First-principles data

* uncovered (111) face of CoSi₂ with a terminal silicon–cobalt–silicon trilayer, surface Co atom (bonded to 7 Si, and to Ti of the adsorbate; 0.5 Å below the adsorbate-free surface's top heavy atom) beside intact adsorbed TiF4, θ = 0.91 nm⁻²: r2SCAN+rVV10 shortest Co–Si bond length 2.27 angstrom, maximum Co–Si bond length 2.40 angstrom, r(Co_surf–Ti_ads) 2.45 angstrom